Relaxed structures from a DFT study of La on Si's site near the interface of SiO2 on Si0.75Ge0.25(001) strained to Si

They can include metastable forms and reference structures, such as a clean host or a free molecule. Learned potentials proposed many of the starting structures, and made any amorphous part.

A periodic cell (Ge20H6LaO69Si112, charge -1), relaxed in r2SCAN:
208
Lattice="10.8886 0 0 0 10.8886 0 0.5327 0.1803 30.2467" pbc="T T T"
O 2.844 8.211 0.126
O 8.363 2.711 0.225
Si 4.454 4.099 0.615
Si 1.689 7.107 0.56
Si 3.974 9.33 0.591
Si 1.294 1.34 0.733
Si 7.295 1.556 0.737
Si 7.47 7.391 0.737
Si 9.17 9.104 0.727
Si 9.462 3.803 0.809
Si 2.85 5.422 1.809
Si 2.85 0.055 1.93
Si 8.332 5.537 1.944
Si 0.122 8.202 1.939
Si 5.603 8.223 1.925
Si 5.719 2.758 2.035
Si 8.329 10.855 2.08
Si 0.073 2.675 2.184
Si 4.223 6.792 3.234
Si 4.227 1.415 3.301
Si 1.527 4.121 3.315
Si 1.489 9.57 3.31
Si 7.016 4.162 3.377
Si 9.711 6.821 3.353
Si 6.869 9.574 3.389
Si 9.638 1.306 3.497
Si 2.882 8.189 4.628
Si 2.887 2.778 4.687
Ge 5.545 5.46 4.723
Si 8.305 8.204 4.688
Ge 5.515 0.039 4.77
Si 8.324 2.774 4.765
Ge 0.149 5.443 4.754
Ge 0.142 10.84 4.815
Ge 1.525 1.422 6.134
Si 4.192 4.098 6.135
Ge 1.54 6.87 6.115
Ge 6.949 6.861 6.126
Si 4.157 9.52 6.122
Ge 6.929 1.434 6.155
Si 9.665 4.085 6.168
Si 9.613 9.502 6.164
Si 5.538 2.775 7.532
Si 11.014 2.751 7.546
Si 2.865 5.468 7.517
Si 8.298 5.453 7.514
Si 5.542 8.213 7.511
Si 10.999 8.181 7.513
Si 2.841 10.894 7.516
Si 8.287 10.907 7.521
Si 4.173 1.403 8.863
Si 9.622 1.395 8.895
Si 1.505 4.106 8.882
Si 6.925 4.107 8.883
Si 4.195 6.849 8.888
Si 9.647 6.822 8.871
Si 1.461 9.544 8.871
Si 6.909 9.561 8.878
Si 2.827 8.214 10.245
Si 8.29 8.198 10.21
Si 2.862 2.766 10.259
Si 8.272 2.767 10.269
Ge 10.991 5.434 10.271
Ge 5.546 5.457 10.283
Ge 5.511 10.928 10.261
Ge 10.969 10.884 10.279
Ge 1.484 1.414 11.659
Ge 6.869 1.444 11.696
Si 4.178 4.097 11.699
Si 9.618 4.087 11.681
Ge 1.489 6.842 11.68
Ge 6.973 6.848 11.665
Si 9.572 9.516 11.657
Si 4.134 9.573 11.653
Si 10.959 2.73 13.041
Si 5.535 8.232 12.95
Si 10.913 8.155 13.029
Si 8.201 10.874 13.008
Si 2.84 5.443 13.081
Si 8.328 5.467 13.085
Si 2.807 10.924 13.075
Si 5.522 2.819 13.154
Si 9.544 1.349 14.329
Si 4.261 6.881 14.332
Si 1.372 9.526 14.334
Si 1.403 4.099 14.409
Si 6.843 9.524 14.384
Si 4.122 1.427 14.478
Si 6.998 4.152 14.499
Si 9.648 6.812 14.513
Si 2.802 8.192 15.594
Si 10.823 10.803 15.676
Si 8.386 2.772 15.831
Si 2.902 2.963 15.811
Ge 5.764 5.725 15.829
Si 8.262 8.248 15.764
Ge 5.519 10.93 15.801
Ge 10.981 5.399 15.945
O 0.89 0.999 16.435
Si 4.123 4.542 16.928
Si 1.831 6.643 17.031
Si 3.947 9.607 17.015
Si 7.162 1.202 17.08
Si 9.315 9.788 17.155
O 2.265 2.723 17.353
Si 9.859 3.774 17.492
O 3.03 5.616 17.465
Ge 6.97 7.167 17.462
Si 0.752 2.148 17.582
O 8.239 10.971 17.57
H 3.026 10.519 17.749
O 4.668 3.763 18.246
O 6.485 1.836 18.434
O 1.361 7.337 18.384
Si 5.365 8.604 18.532
O 9.73 9.049 18.512
H 9.186 3.043 18.617
O 9.471 5.331 18.597
O 0.592 1.321 18.99
Si 5.92 3.205 19.056
O 7.073 4.313 19.094
Si 7.957 5.633 19.122
O 5.837 9.932 19.41
La 10.588 7.412 19.75
O 4.826 7.546 19.672
Si 10.987 1.495 20.509
O 5.48 3.01 20.579
O 9.382 1.282 20.691
O 8.102 6.076 20.769
O 0.494 2.998 20.967
Si 5.706 10.4 20.956
O 4.599 0.664 21.263
Si 4.804 7.615 21.281
O 0.841 8.571 21.262
O 7.145 10.926 21.437
O 0.818 0.398 21.482
Si 4.544 2.248 21.626
O 3.051 2.854 21.587
O 1.644 5.222 21.661
Si 8.674 0.328 21.792
O 3.305 7.329 21.752
O 5.28 9.076 21.798
Si 1.639 3.586 21.93
O 5.775 6.488 21.91
O 9.552 9.856 21.93
Si 11.209 9.836 22.041
Si 7.257 5.939 22.198
Si 2.46 6.278 22.601
O 7.14 4.41 22.751
O 5.221 2.531 23.076
O 8.711 1.079 23.222
O 1.165 3.28 23.443
O 3.506 5.318 23.384
O 7.903 6.837 23.397
O 0.745 9.646 23.613
O 1.579 7.044 23.7
Si 6.285 3.507 23.81
H 1.779 3.463 24.162
O 10.107 7.654 24.43
Si 0.714 8.223 24.385
Si 8.135 1.239 24.706
O 7.236 2.587 24.741
O 5.477 4.489 24.823
Si 8.644 7.159 24.809
Si 4.011 5.154 24.895
O 7.248 10.813 25.111
O 2.883 4.19 25.568
O 4.084 6.593 25.612
O 9.4 1.43 25.699
O 8.724 5.787 25.687
O 7.967 8.335 25.716
O 1.233 8.469 25.889
O 5.482 8.844 25.941
H 2.793 10.484 26.024
Si 6.945 9.547 26.083
O 0.847 2.687 26.371
Si 4.62 7.677 26.685
Si 10.232 2.231 26.822
Si 2.125 3.553 26.848
Si 2.185 9.401 26.806
O 9.426 3.603 27.154
Si 9.027 5.178 27.158
O 3.362 8.421 27.38
O 3.194 2.585 27.57
O 5.36 4.144 27.627
O 7.017 10.155 27.601
O 1.706 4.761 27.827
O 10.259 6.024 27.821
O 5.513 6.837 27.756
O 5.463 1.435 27.935
O 7.687 5.338 28.044
O 1.292 10.055 27.986
O 10.404 1.19 28.059
Si 4.651 2.802 28.23
Si 6.103 5.431 28.314
Si 6.24 0.208 28.676
Si 0.625 5.543 28.74
Si 11.056 10.82 28.857
O 9.946 9.757 29.389
O 1.412 6.759 29.462
H 7.717 7.342 29.548
O 5.176 10.181 29.491
O 7.297 0.917 29.667
O 4.485 3.1 29.815
O 10.915 4.5 29.81
H 2.353 2.406 29.934
O 5.829 5.345 29.915
O 0.829 0.457 30.228

A periodic cell (Ge20H6LaO69Si112, net moment 1 μB), relaxed in r2SCAN:
208
Lattice="10.8886 0 0 0 10.8886 0 0.5327 0.1803 30.2467" pbc="T T T"
O 0.181 0.304 0.026
O 2.85 8.192 0.147
O 8.372 2.701 0.248
Si 4.416 4.111 0.622
Si 1.688 7.099 0.578
Si 3.968 9.323 0.607
Si 1.265 1.317 0.727
Si 7.285 1.559 0.742
Si 7.466 7.369 0.737
Si 9.155 9.086 0.721
Si 9.469 3.789 0.835
Si 2.841 5.418 1.836
Si 2.829 0.034 1.931
Si 0.113 8.191 1.938
Si 5.606 8.206 1.925
Si 5.701 2.754 2.022
Si 8.33 5.52 1.951
Si 8.322 10.838 2.071
Si 0.089 2.664 2.2
Si 4.237 6.772 3.237
Si 4.227 1.39 3.288
Si 1.54 4.1 3.332
Si 1.49 9.54 3.312
Si 7.016 4.134 3.37
Si 9.72 6.796 3.352
Si 6.88 9.548 3.388
Si 9.652 1.272 3.485
Si 2.896 8.162 4.622
Si 2.905 2.748 4.688
Si 8.336 2.739 4.745
Ge 5.558 5.431 4.718
Si 8.32 8.176 4.685
Ge 0.158 5.418 4.755
Ge 0.151 10.808 4.812
Ge 5.522 10.901 4.756
Ge 1.55 1.377 6.122
Ge 6.953 1.393 6.139
Si 9.685 4.038 6.15
Si 4.221 4.059 6.129
Ge 1.568 6.831 6.106
Ge 6.973 6.819 6.117
Si 4.178 9.483 6.109
Si 9.637 9.46 6.16
Si 0.15 2.7 7.525
Si 5.574 2.733 7.519
Si 2.893 5.424 7.504
Si 8.327 5.403 7.493
Si 0.146 8.139 7.502
Si 5.566 8.17 7.492
Si 2.87 10.85 7.502
Si 8.312 10.864 7.506
Si 4.214 1.351 8.839
Si 9.689 6.761 8.84
Si 9.659 1.338 8.878
Si 1.539 4.046 8.854
Si 6.972 4.055 8.869
Si 4.231 6.799 8.872
Si 1.501 9.496 8.86
Si 6.941 9.508 8.854
Si 2.901 2.707 10.226
Ge 11.031 5.369 10.239
Si 8.332 8.133 10.163
Si 2.868 8.16 10.229
Ge 5.555 10.879 10.237
Si 8.322 2.707 10.253
Ge 5.594 5.405 10.258
Ge 11.008 10.829 10.268
Ge 1.539 1.355 11.637
Ge 1.536 6.76 11.642
Ge 7.035 6.791 11.632
Si 9.617 9.426 11.616
Si 4.189 9.516 11.623
Ge 6.932 1.372 11.676
Si 4.237 4.023 11.651
Si 9.678 4.019 11.659
Si 5.617 8.194 12.91
Si 11.044 2.685 13.03
Si 2.924 5.379 13.022
Si 8.375 5.388 13.049
Si 10.943 8.049 12.987
Si 8.267 10.78 12.971
Si 2.858 10.853 13.046
Si 5.565 2.741 13.114
Si 9.626 1.25 14.266
Si 4.349 6.821 14.256
Si 1.425 9.406 14.26
Si 1.52 4.061 14.386
Si 6.894 9.48 14.387
Si 4.195 1.336 14.45
Si 7.025 4.089 14.453
Si 9.678 6.718 14.502
Si 2.887 8.104 15.509
Si 10.853 10.636 15.598
Si 8.371 2.607 15.703
Si 3.003 2.869 15.786
Ge 5.841 5.713 15.777
Si 8.228 8.101 15.752
Ge 5.546 10.846 15.836
Ge 11.1 5.372 15.919
O 0.948 0.597 16.582
Si 4.244 4.464 16.914
Si 10.092 3.491 17.02
Si 1.98 6.597 17.015
Si 3.935 9.521 17.01
Si 7.205 1.124 17.11
Si 9.321 9.657 17.16
O 2.351 2.497 17.288
O 3.092 5.473 17.441
Si 0.854 1.898 17.542
O 8.291 10.875 17.546
Ge 6.953 7.133 17.556
H 2.989 10.452 17.672
O 4.888 3.75 18.21
O 1.7 7.45 18.316
H 9.567 3.728 18.371
O 6.666 1.844 18.474
O 9.905 9.004 18.464
Si 5.346 8.618 18.587
O 0.589 1.356 19.046
O 9.517 5.873 19.035
Si 6.14 3.249 19.08
O 7.337 4.312 19.078
Si 7.979 5.776 19.333
O 5.782 10.009 19.37
La 10.976 7.453 19.797
O 4.909 7.583 19.788
Si 10.972 1.68 20.549
O 5.628 3.12 20.59
O 9.357 1.515 20.71
O 0.532 3.205 20.846
O 7.782 6.18 20.932
Si 5.667 10.554 20.902
O 4.557 0.833 21.144
O 7.113 0.215 21.32
O 0.841 8.886 21.317
O 3.106 3.116 21.422
Si 4.767 7.775 21.393
O 0.764 0.667 21.624
Si 4.555 2.41 21.557
O 1.621 5.436 21.602
Si 8.605 0.552 21.79
Si 1.672 3.784 21.827
O 3.229 7.531 21.765
O 5.238 9.27 21.8
O 9.5 10.108 21.994
Si 11.147 10.085 22.14
O 5.613 6.684 22.22
Si 7.086 6.054 22.394
Si 2.402 6.463 22.618
O 7.005 4.513 22.904
O 5.123 2.616 23.064
O 8.518 1.303 23.216
O 1.205 3.406 23.319
O 3.397 5.468 23.41
O 7.831 6.928 23.538
O 1.48 7.219 23.677
O 0.641 9.83 23.713
Si 6.142 3.561 23.9
H 1.772 3.599 24.074
Si 0.645 8.38 24.434
O 10.052 7.787 24.51
Si 8.003 1.316 24.735
O 7.045 2.62 24.858
O 5.305 4.53 24.892
Si 3.868 5.241 24.927
Si 8.617 7.237 24.917
O 7.191 10.829 25.092
O 2.726 4.249 25.529
O 9.287 1.496 25.707
O 3.95 6.654 25.685
O 8.74 5.844 25.753
O 7.936 8.384 25.847
O 1.231 8.57 25.92
O 5.436 8.865 25.942
Si 6.888 9.591 26.105
H 2.79 10.583 26.079
O 0.767 2.681 26.367
Si 4.565 7.731 26.724
Si 10.15 2.252 26.838
Si 2.034 3.571 26.825
Si 2.177 9.495 26.849
O 9.387 3.638 27.208
Si 8.99 5.213 27.221
O 3.344 8.515 27.439
O 3.14 2.633 27.53
O 5.298 4.186 27.647
O 6.951 10.224 27.605
O 1.629 4.775 27.811
O 5.463 6.878 27.779
O 10.197 6.055 27.931
O 5.389 1.476 27.971
O 1.279 10.133 28.032
O 10.319 1.194 28.063
O 7.627 5.362 28.068
Si 4.577 2.847 28.232
Si 6.046 5.468 28.332
Si 6.186 0.256 28.695
Si 0.598 5.549 28.778
Si 10.993 10.846 28.874
O 9.912 9.74 29.383
O 1.421 6.749 29.483
O 5.151 10.206 29.521
H 7.714 7.317 29.55
O 7.266 0.951 29.669
O 4.395 3.144 29.818
H 2.33 2.33 29.891
O 10.942 4.484 29.856
O 5.781 5.373 29.936

A periodic cell (Ge20H6LaO69Si112, charge -1), relaxed in r2SCAN:
208
Lattice="10.8886 0 0 0 10.8886 0 0.5327 0.1803 30.2467" pbc="T T T"
O 0.179 0.324 0.017
O 2.846 8.206 0.14
O 8.368 2.715 0.244
Si 4.411 4.124 0.622
Si 1.683 7.114 0.577
Si 3.964 9.336 0.603
Si 1.261 1.336 0.725
Si 7.281 1.572 0.741
Si 7.462 7.386 0.737
Si 9.153 9.101 0.721
Si 9.461 3.805 0.835
Si 2.836 5.433 1.834
Si 2.826 0.05 1.925
Si 0.11 8.206 1.939
Si 5.602 8.222 1.924
Si 5.698 2.769 2.021
Si 8.326 5.537 1.951
Si 8.319 10.853 2.07
Si 0.084 2.681 2.197
Si 4.233 6.788 3.236
Si 4.223 1.406 3.287
Si 1.534 4.117 3.333
Si 1.488 9.558 3.311
Si 7.013 4.15 3.371
Si 9.716 6.812 3.353
Si 6.876 9.565 3.387
Si 9.648 1.289 3.485
Si 2.893 8.179 4.621
Si 2.9 2.764 4.688
Si 8.333 2.756 4.746
Ge 5.555 5.449 4.719
Si 8.316 8.193 4.685
Ge 5.52 0.03 4.758
Ge 0.155 5.436 4.758
Ge 0.149 10.826 4.811
Ge 1.546 1.395 6.125
Ge 6.95 1.412 6.141
Si 4.217 4.076 6.129
Ge 6.97 6.837 6.119
Ge 1.566 6.851 6.109
Si 4.176 9.499 6.111
Si 9.681 4.056 6.153
Si 9.634 9.48 6.159
Si 0.146 2.72 7.53
Si 5.571 2.753 7.52
Si 2.892 5.443 7.505
Si 8.324 5.423 7.497
Si 0.142 8.162 7.502
Si 5.564 8.188 7.497
Si 2.868 10.867 7.505
Si 8.311 10.884 7.508
Si 4.214 1.368 8.841
Si 9.689 6.783 8.84
Si 9.656 1.358 8.886
Si 1.538 4.067 8.857
Si 6.967 4.074 8.874
Si 4.229 6.816 8.877
Si 1.497 9.515 8.866
Si 6.941 9.528 8.857
Si 2.901 2.727 10.226
Ge 11.03 5.394 10.24
Si 2.866 8.179 10.235
Si 8.334 8.155 10.166
Ge 5.556 10.898 10.242
Si 8.316 2.73 10.261
Ge 5.593 5.426 10.268
Ge 11.007 10.851 10.276
Ge 1.54 1.381 11.643
Ge 7.037 6.814 11.638
Si 9.616 9.445 11.624
Si 4.19 9.534 11.63
Ge 6.931 1.389 11.689
Si 4.234 4.038 11.659
Si 9.676 4.05 11.662
Ge 1.535 6.781 11.652
Si 5.62 8.214 12.919
Si 11.036 2.714 13.028
Si 2.921 5.395 13.032
Si 10.945 8.071 12.998
Si 8.265 10.795 12.984
Si 2.86 10.874 13.049
Si 5.562 2.76 13.128
Si 8.381 5.421 13.061
Si 9.647 1.262 14.263
Si 4.361 6.826 14.258
Si 1.423 9.441 14.262
Si 1.517 4.071 14.395
Si 6.908 9.48 14.401
Si 4.185 1.356 14.466
Si 7.026 4.118 14.454
Si 9.671 6.761 14.521
Si 2.897 8.128 15.488
Si 10.891 10.689 15.627
Si 8.374 2.624 15.686
Si 3.001 2.894 15.809
Ge 5.827 5.708 15.802
Si 8.276 8.174 15.807
Ge 5.554 10.864 15.831
Ge 11.102 5.402 15.923
O 1.055 0.711 16.491
Si 4.24 4.476 16.907
Si 10.085 3.512 17.014
Si 2.003 6.627 17.001
Si 3.952 9.525 17.005
Si 7.214 1.143 17.101
Si 9.377 9.729 17.127
O 2.353 2.581 17.335
O 3.1 5.502 17.446
Si 0.867 1.938 17.528
Ge 6.964 7.129 17.513
O 8.309 10.92 17.551
H 3.002 10.447 17.676
O 4.871 3.771 18.223
O 1.736 7.502 18.294
H 9.549 3.736 18.363
O 6.653 1.857 18.463
O 9.92 9.086 18.472
Si 5.36 8.585 18.567
O 0.577 1.325 19.007
Si 6.129 3.261 19.071
O 7.327 4.319 19.09
O 9.516 5.845 19.089
Si 7.964 5.791 19.32
O 5.793 9.976 19.371
La 10.944 7.491 19.701
O 4.894 7.565 19.777
Si 10.971 1.597 20.522
O 5.628 3.112 20.589
O 9.356 1.441 20.696
O 0.53 3.112 20.872
O 7.736 6.208 20.921
Si 5.649 10.527 20.893
O 4.552 0.821 21.131
O 7.09 0.178 21.35
O 3.105 3.094 21.424
Si 4.727 7.756 21.374
O 0.731 8.726 21.433
Si 4.558 2.396 21.546
O 0.759 0.541 21.562
O 1.576 5.377 21.64
O 3.186 7.487 21.731
Si 8.585 0.524 21.797
Si 1.659 3.727 21.84
O 5.176 9.257 21.793
O 9.46 10.08 22.066
O 5.575 6.686 22.231
Si 11.105 10.008 22.17
Si 7.056 6.066 22.38
Si 2.372 6.431 22.61
O 6.989 4.523 22.897
O 5.126 2.6 23.058
O 8.504 1.327 23.199
O 1.222 3.32 23.338
O 3.394 5.448 23.394
O 7.797 6.934 23.539
O 1.515 7.191 23.728
O 0.64 9.812 23.747
Si 6.135 3.561 23.888
H 1.782 3.563 24.083
Si 0.644 8.348 24.445
O 10.052 7.744 24.491
Si 8.003 1.332 24.721
O 7.044 2.634 24.857
O 5.294 4.519 24.889
Si 3.865 5.245 24.91
Si 8.604 7.234 24.903
O 7.197 10.843 25.087
O 2.719 4.27 25.534
O 9.291 1.511 25.691
O 3.965 6.662 25.663
O 8.713 5.846 25.753
O 7.951 8.4 25.837
O 5.446 8.875 25.938
O 1.191 8.542 25.95
H 2.756 10.558 26.042
Si 6.898 9.603 26.097
O 0.765 2.697 26.373
Si 4.569 7.737 26.707
Si 10.148 2.261 26.83
Si 2.034 3.587 26.828
Si 2.159 9.481 26.841
O 9.379 3.643 27.206
Si 8.983 5.219 27.218
O 3.344 8.516 27.421
O 3.142 2.645 27.526
O 5.304 4.193 27.645
O 6.956 10.236 27.599
O 1.633 4.785 27.822
O 5.465 6.884 27.767
O 10.197 6.061 27.916
O 10.315 1.195 28.049
O 5.388 1.483 27.967
O 1.288 10.142 28.033
O 7.629 5.37 28.079
Si 4.579 2.856 28.23
Si 6.045 5.477 28.33
Si 6.188 0.265 28.691
Si 0.593 5.563 28.776
Si 10.995 10.855 28.869
O 9.916 9.75 29.38
O 1.411 6.767 29.48
H 7.71 7.338 29.548
O 5.153 10.212 29.513
O 7.264 0.964 29.665
O 4.396 3.155 29.815
H 2.325 2.35 29.89
O 10.931 4.501 29.853
O 5.771 5.389 29.933

A periodic cell (Ge20H6LaO69Si112, charge -1), relaxed in r2SCAN:
208
Lattice="10.8886 0 0 0 10.8886 0 0.5327 0.1803 30.2467" pbc="T T T"
O 2.846 8.222 0.135
O 8.364 2.727 0.241
Si 4.435 4.105 0.64
Si 1.694 7.121 0.579
Si 3.97 9.344 0.605
Si 1.286 1.326 0.723
Si 7.467 7.393 0.744
Si 9.166 9.1 0.737
Si 7.293 1.575 0.752
Si 9.466 3.805 0.841
Si 2.846 5.434 1.825
Si 2.849 0.066 1.936
Si 0.123 8.212 1.949
Si 5.603 8.23 1.925
Si 5.714 2.767 2.045
Si 8.333 5.545 1.952
Si 8.331 10.862 2.077
Si 0.08 2.663 2.19
Si 4.225 6.803 3.237
Si 4.23 1.421 3.304
Si 1.529 4.12 3.314
Si 1.491 9.581 3.311
Si 7.016 4.171 3.378
Si 9.716 6.826 3.355
Si 6.873 9.581 3.384
Si 9.642 1.303 3.499
Si 2.886 8.202 4.624
Si 2.896 2.789 4.684
Ge 0.156 5.446 4.747
Ge 5.551 5.474 4.718
Si 8.313 8.215 4.68
Ge 5.524 0.046 4.763
Si 8.33 2.781 4.754
Ge 0.151 10.847 4.815
Ge 1.536 1.431 6.122
Ge 6.938 1.443 6.144
Si 4.202 4.111 6.125
Ge 1.544 6.878 6.103
Ge 6.959 6.873 6.114
Si 4.168 9.53 6.11
Si 9.674 4.09 6.153
Si 9.622 9.511 6.154
Si 0.137 2.758 7.526
Si 5.553 2.79 7.515
Si 2.88 5.487 7.498
Si 8.312 5.463 7.488
Si 5.556 8.227 7.494
Si 11.004 8.19 7.499
Si 2.858 10.908 7.498
Si 8.302 10.92 7.504
Si 4.191 1.419 8.842
Si 1.517 4.123 8.847
Si 1.483 9.549 8.841
Si 9.641 1.402 8.876
Si 6.95 4.119 8.857
Si 9.646 6.834 8.851
Si 4.214 6.865 8.868
Si 6.926 9.575 8.855
Si 2.88 2.797 10.219
Si 8.296 2.781 10.242
Ge 5.579 5.477 10.249
Ge 11.007 5.454 10.229
Si 2.852 8.233 10.222
Si 8.285 8.203 10.195
Ge 5.539 10.947 10.232
Ge 10.994 10.883 10.244
Ge 1.51 1.432 11.596
Si 9.638 4.118 11.638
Ge 1.513 6.845 11.633
Si 9.604 9.505 11.612
Si 4.166 9.598 11.623
Ge 6.901 1.456 11.668
Si 4.213 4.122 11.651
Ge 6.952 6.877 11.672
Si 8.239 10.86 12.948
Si 2.861 0.093 13.015
Si 10.997 2.755 12.967
Si 2.898 5.483 13.029
Si 8.346 5.491 13.048
Si 10.953 8.153 12.987
Si 5.502 8.256 12.984
Si 5.538 2.84 13.106
Si 9.587 1.359 14.231
Si 1.422 9.576 14.22
Si 1.52 4.07 14.302
Si 6.96 4.214 14.442
Si 4.195 6.93 14.403
Si 6.9 9.528 14.353
Si 4.172 1.454 14.465
Si 9.664 6.833 14.475
Si 10.868 10.812 15.554
Si 8.305 2.711 15.663
Ge 11.067 5.348 15.75
Si 2.802 8.398 15.671
Si 2.977 2.995 15.821
Ge 5.788 5.806 15.813
Si 8.253 8.223 15.763
Ge 5.604 10.962 15.754
O 1.01 0.84 16.445
O 1.791 7.801 16.832
Si 10.014 3.603 16.943
Si 4.203 4.592 16.944
Si 4.102 9.703 17.047
Si 9.378 9.804 17.022
Si 7.213 1.202 17.058
O 2.269 2.716 17.33
Si 1.589 6.283 17.394
O 8.326 0.104 17.509
Si 0.797 2.038 17.509
O 3.074 5.627 17.494
Ge 7.117 7.054 17.514
H 3.228 10.641 17.81
O 4.866 3.862 18.236
H 9.553 4.181 18.26
O 9.982 9.151 18.349
O 6.602 1.879 18.417
Si 5.49 8.555 18.519
O 0.862 6.267 18.794
O 0.53 1.376 18.969
Si 6.044 3.228 19.107
O 7.243 4.258 19.358
O 5.956 9.884 19.423
Si 8.313 5.46 19.5
O 4.845 7.543 19.66
La 10.347 7.581 19.855
Si 10.952 1.532 20.502
O 5.461 2.943 20.566
O 9.346 1.313 20.69
O 0.459 3.023 20.964
Si 5.717 10.367 20.953
O 8.104 6.088 21.108
O 4.575 0.61 21.215
O 0.896 8.641 21.189
Si 4.776 7.595 21.271
O 0.8 0.445 21.471
O 3.022 2.812 21.546
O 7.126 10.936 21.489
Si 4.508 2.191 21.598
O 1.646 5.188 21.707
O 3.263 7.325 21.717
Si 8.668 0.328 21.791
O 5.274 9.051 21.794
O 9.56 9.849 21.825
Si 1.626 3.564 21.931
O 5.684 6.462 21.973
Si 11.225 9.866 22.002
Si 7.138 5.939 22.411
Si 2.444 6.278 22.598
O 7.035 4.39 22.895
O 5.157 2.452 23.068
O 8.758 1.016 23.251
O 1.168 3.196 23.436
O 3.504 5.359 23.413
O 0.688 9.644 23.584
O 7.661 6.854 23.655
O 1.524 7.054 23.666
Si 6.185 3.409 23.87
H 1.741 3.448 24.168
O 10.024 7.661 24.378
Si 0.645 8.217 24.355
Si 8.134 1.18 24.72
O 7.165 2.474 24.752
O 5.354 4.336 24.91
Si 3.957 5.133 24.927
Si 8.609 7.156 24.929
O 7.293 10.726 25.119
O 2.765 4.225 25.566
O 9.37 1.434 25.735
O 4.104 6.558 25.656
O 8.783 5.764 25.753
O 8.02 8.309 25.92
O 1.162 8.458 25.864
O 5.504 8.817 25.975
H 2.735 10.461 25.966
Si 6.963 9.521 26.153
O 0.804 2.681 26.416
Si 4.609 7.671 26.71
Si 2.137 9.386 26.766
Si 10.195 2.221 26.87
Si 2.079 3.561 26.867
O 9.396 3.588 27.24
Si 9.021 5.167 27.235
O 3.323 8.421 27.345
O 3.181 2.61 27.559
O 7 10.192 27.638
O 5.334 4.178 27.666
O 5.481 6.864 27.823
O 1.688 4.765 27.86
O 10.237 6.021 27.912
O 5.442 1.468 27.958
O 1.263 10.049 27.957
O 10.371 1.173 28.097
O 7.662 5.355 28.081
Si 4.624 2.831 28.247
Si 6.082 5.455 28.358
Si 6.217 0.244 28.701
Si 0.627 5.547 28.79
Si 11.045 10.797 28.862
O 9.941 9.73 29.395
O 1.421 6.772 29.484
O 5.153 10.212 29.507
H 7.721 7.35 29.553
O 7.279 0.947 29.687
O 4.444 3.122 29.833
H 2.325 2.384 29.908
O 10.953 4.497 29.869
O 5.822 5.356 29.96
O 0.838 0.417 30.231
